Computed values

P hopping along O-Ge(for Si⁴⁺)-O at a Si(001)/SiO2 interface, model A (around 28: Si-O-Si 148° and 148°) by HSE06 (VASP, on a learned potential's structure, spin orbit: False) -> E_mig 1.62 eV
Si hopping along CH2(for O)-Si⁴⁺-O at a Si(001)/SiO2 interface, model A (around 7: Si-O-Si 131° and 134°) by HSE06 (VASP, on a learned potential's structure) -> E_mig 1.02 eV
Ge hopping along Si¹⁺-O-Si⁴⁺ at a Si(110)/SiO2 interface, model A (across 8: Si-O-Si 135°) at -0.1% strain by HSE06 -> E_mig 1.32 eV
S diffusion path Ge(on Si0)-Si2+-O (SiO2/Si(111) interface, model C, entry #45, Si-Si = 2.42 Å, Si-O-Si = 139 deg) by HSE06 (VASP, on relaxed structures, cutoff ev: 600, fock grid: Normal, force limit: 0.02, spin orbit: False) -> E_mig 3.68 eV
C hopping along Si³⁺-O-Si⁴⁺ at a Si(110)/SiO2 interface, model A (across 12: Si-O-Si 141°) at -0.1% strain by HSE06 -> E_mig 0.63 eV
Sb hopping along Si³⁺-O-Si⁴⁺ at a Si(110)/SiO2 interface, model A (across 19: Si-O-Si 143°) at -1.2% strain by r2SCAN (VASP, relaxed, cutoff ev: 600, force limit: 0.02, mesh: 3) -> E_mig 0.21 eV
Si migration along the Si²⁺–O–Si⁴⁺ path at the Si(110)/SiO2 interface (model A, across-type path 2, Si–O–Si angle 128°) by HSE06 (CP2K, on relaxed structures, arrangements: 3, auxiliary basis: admm-tz2p, test path: True) -> E_mig 1.62 eV
Bi migration along the Si⁰–Si²⁺–O path at the Si(110)/SiO2 interface (model A, entry 66, Si–Si distance 2.34 Å, Si–O–Si angle 151°) by HSE06 -> E_mig 0.89 eV
S hopping along Si²⁺-O-Si⁴⁺ at a Si(001)/SiO2 interface, model A (across 29: Si-O-Si 171°) by HSE06 (VASP, on relaxed structures, arrangements: 3, test path: True) -> E_mig 0.68 eV
Li hopping along O-Si⁴⁺-O at a Si(001)/SiO2 interface, model A (around 30: Si-O-Si 161° and 154°) with charge +1 by HSE06 -> E_mig 0.92 eV
B hopping along Si¹⁺-O-Si⁴⁺ at a Si(110)/SiO2 interface, model A (across 34: Si-O-Si 164°) at +0.7% strain by HSE06 (VASP, on relaxed structures, arrangements: 3, test path: True) -> E_mig 0.98 eV
P hopping along Si¹⁺-Si¹⁺-O at a Si(110)/SiO2 interface, model C (entry 42: Si-Si 2.33 Å, Si-O-Si 140°) by HSE06 -> E_mig 3.31 eV
O migration via O-Si⁴⁺-O in amorphous SiO2 (model C, site 1, Si-O-Si bond angles 109° and 131°) by HSE06 (VASP, on relaxed structures, arrangements: 3, cutoff ev: 650, fock grid: Normal, force limit: 0.015) -> E_mig 2.09 eV
H migration along the Si⁰–Si²⁺–O path at the Si(001)/SiO2 interface (model B, entry 20, Si–Si bond length 2.36 Å, Si–O–Si bond angle 142°) by HSE06 -> E_mig 1.31 eV
As jump across site 4 (∠Si–O–Si = 129°) along Si³⁺–O–Si⁴⁺ in model A of the Si(110)–SiO2 interface by HSE06 (VASP, on relaxed structures, arrangements: 3, test path: True) -> E_mig 0.56 eV
Ge hopping along O-C(for Si⁴⁺)-O at a Si(110)/SiO2 interface, model C (around 12: Si-O-Si 136° and 130°) at +4.0% strain by HSE06 (remark: the structure didn't stay intact) -> E_mig 2.82 eV
N hopping along Si¹⁺-Si¹⁺-O at a Si(111)/SiO2 interface, model B (entry 25: Si-Si 2.36 Å, Si-O-Si 134°) by PET-MAD (a learned potential) -> E_mig 5.48 eV
F jump along Ge-O-Si(III), with Ge replacing another Si(III), across the 137° Si-O-Si linkage no. 13 in the -1 charge state of Si(110)–SiO2 interface model D by HSE06 (VASP, on relaxed structures, arrangements: 3, mesh: 3, test path: True) -> E_mig 1.80 eV